## tetragonal Ca5 Ga1 Zn4 (P4/mmm)
PET-OMat-S (machine-learned potential) results
energy of formation: -0.29 eV/atom

## Yb2CoNi3Si4 (C222)
HSEsol results
remark: doubtful: it includes the strain energy of another functional's geometry
energy of mixing from YbNi2Si2 and YbCo2Si2 in the I4/mmm structure: -33.27 meV/atom

## Fe5Co3 (I4/mmm), (100) surface, 5.9 Å film
WC results
density of states within about 0.2 eV of the Fermi level: 0.865 states/eV per atom
spin polarisation near the Fermi level: -47.01 %
largest spin moment on one atom: 2.754 μB

## rhombohedral Ba2 La1 O6 Ta1 (R-3), substitutional Sc on the Ba site, 1 in 8
hybrid DFT (HSE06) results
computed widest gap near the Fermi level: 3.829 eV
computed gap between filled and empty levels: 1.256 eV
net spin moment of the cell: 1 μB
largest spin moment on one atom: 0.356 μB

## tetragonal Al1 Y2 Zn1 (P4/mmm)
SevenNet-l3i5 (machine-learned potential) results
elastic constant C44: 33.98 GPa
Poisson's ratio (Hill average): 0.350
longitudinal speed of sound in a polycrystal: 4.372 km/s
transverse speed of sound in a polycrystal: 2.100 km/s
elastic Debye temperature: 246.3 K

## triclinic Ga3 Sr3 Zn8 (P-1)
r²SCAN+rVV10 results
density of states within about 0.4 eV of the Fermi level: 0.381 states/eV per atom

## InTaO4 (Cmmm), (100) surface, 13.5 Å film
DFT (r2SCAN) results
ionization energy: 7.31 eV

## Ru3PtGeSi3, (110) film, about 11 Å thick
HISS results
work function: 4.98 eV

## orthorhombic Ni1 Pt1 Zr2 (Pmc2_1)
SG4 results
computed band gap: 0.00 eV

## NbRu5 (Cmmm), (100) surface, 7.6 Å film
DFT (r2SCAN) results
mean distance to the nearest neighbour: 2.572 Å
distance between the film's outermost nuclei: 5.668 Å
shortest distance between two atoms: 2.538 Å

## orthorhombic Pt3 Ti2(001) surface (Cmcm), 4.6 Å film
PET-MAD-S 1.6 (machine-learned potential) results
surface energy: 1.53 J/m2

## monoclinic O8 Si1 Ti3 (P2/m), substitutional Bi on the Si site, 1 in 4
DFT (PBEsol) results
substitution energy: 5.94 eV